Computed values

compound	symmetry	system	method	result
cubic RhAgCu4	#216	-	MS-B86bl	density of states within about 0.2 eV of the Fermi level 0.435 states/eV per atom
tetragonal Y4P3Se	#139	-	LAK	density of states within about 0.2 eV of the Fermi level 0.210 states/eV per atom
orthorhombic Y2PtCu	#38	keeping the La2PtCu lattice	DFT-PBEsol	density of states within about 0.2 eV of the Fermi level 0.716 states/eV per atom; mean Fermi velocity 3.668 10⁵ m/s
tetragonal rutile VO2	-	-	OFR2	density of states within about 0.2 eV of the Fermi level 0.455 states/eV per atom; spin polarisation near the Fermi level 99.63 %; largest spin moment on one atom 1.063 μB